DFT results

Crystal & System & Method & Remark & net atomic charge on the attacked Zr (Bader) [e] & Bader charge on the leaving O atom [e] & QTAIM charge of the molecule's Br atom [e] & AIM charge on the hydrogen atom being transferred [e] \\
\hline
Zr$_{2}$Al$_{2}$O$_{7}$ (amorphous) & reaction Zr-O + HBr → Zr-Br + H-O of one molecule with one Zr-O bond, at one 2.15 Å bond picked for a low transition state, with the attacked Zr bonded to 7 O, and the leaving O to 2 Al and 1 Zr at angles of 103° and 129° to the bond, in the product & r2SCAN+rVV10 & a learned potential made the glass; other bonds change too; the molecule splits at another bond first; the attacked bond doesn't fully break & 2.63 & -1.51 & -0.75 & 0.65 \\